HSE06+D3 gives LiCuIn2Se4 (space group I-4) a formation energy per atom of -0.77 eV per atom.